Calculated properties

Calculations on the (010) surface of ScZr5Rh6 (space group Cmmm) (20.7 Å film) with HSEsol yield a theoretical electronic band gap of 0.00 eV.

With r2SCAN+SOC, we obtain for InPtRhHf(1 0 0) surface (space group I-4m2) (8.4 Å slab) a workfunction of 4.33 eV.

With HSE06 hybrid DFT, we obtain for a neutral platinum-site vacancy (V(Pt)) in AuPt2Ba6 (space group P-31m) (pure-element reservoirs, 27-atom supercell) (remark: doubtful: it includes the strain energy of another functional's geometry) a defect formation energy of 2.03 eV.

Calculations on a neutral Rb vacancy in RbScF2Cl2 (space group P4/mmm) (24-atom cell, from the pure elements) with DFT-LDA (remark: doubtful: it includes the strain energy of another functional's geometry) yield a defect formation energy of 5.66 eV.

Calculations on the (10-11) surface of Co7Pt6 (space group R-3m) (8.1 Å film) with MEAM (force field) yield a surface formation energy of 1.04 J/m2.

Calculations on Co3Fe2(10-11) surface (space group R-3m) (4.2 Å slab) with PBEsol+DMFT (remark: not the ground state) yield a largest persistent d-electron local moment in the paramagnet of 2.420 μ_B and a largest instantaneous d-shell magnetic moment of 2.695 μ_B.

With DFT (PBEsol), we obtain for W5Mo (space group C2/m) a near-Fermi-level density of states (DOS, window half-width ≈ 0.2 eV) of 0.490 states/eV per atom.

With sX-LDA, we obtain for gold on the silver site (Au(Ag)) in AgAs2 (space group P21/c) (substituted fraction x = 1/8) a theoretical largest gap near E_F of 0.637 eV and a theoretical HOMO-LUMO gap of 0.637 eV.

With GAM, we obtain for a neutral zinc-site vacancy (V(Zn)) in ZnPt2CaSi (space group P4/nmm) (pure-element reservoirs, 30-atom supercell) (remark: doubtful: it includes the strain energy of another functional's geometry) a defect formation energy of 0.67 eV.

Calculations on Cu10MgSr (space group Pmmm) with r2SCAN meta-GGA yield a near-Fermi-level density of states (DOS, window half-width ≈ 0.4 eV) of 0.336 states/eV per atom.

Calculations on Rh2PbSnBa2Ge4 (space group Amm2) with DFT (PBEsol) yield a bulk modulus K of 81 GPa.

With DD-RSH-CAM, we obtain for bismuth on the cadmium site (Bi(Cd)) (site 3 of 3) in Cd5MgTe6 (space group P2) (substituted fraction x = 1/10) (remark: doubtful) a net spin magnetic moment per cell of 1 μ_B.

With DFT (PBEsol), we obtain for a neutral oxygen interstitial (O(i)) in Al4CuNi3 (space group Im-3m) (32-atom simulation cell) a near-Fermi-level density of states (DOS, window half-width ≈ 0.4 eV) of 0.332 states/eV per atom.

Calculations on V6GeSb (space group Pm-3) with HSE06 hybrid DFT yield a near-Fermi-level density of states (DOS, window half-width ≈ 0.4 eV) of 0.660 states/eV per atom.

With r2SCAN meta-GGA, we obtain for Ni11PdPtFe3 (space group Pmm2) a lattice parameter along the a axis of 3.571 Å, a lattice constant b of 7.145 Å and a unit cell dimension c of 7.167 Å.

Calculations on Ir2RuY4 (space group R-3m) with PET-OMAD-S (machine-learned potential) yield a wavenumber of the lowest-lying optical phonon at the Brillouin zone centre (negative if imaginary) of 74.52 cm⁻¹.